fluorite CdF2 in Fm-3m, on the r2SCAN+rVV10 structure by r²SCAN -> high-frequency relative permittivity 2.65; vs experiment: electronic permittivity = 2.4 (fluorite, 80 K)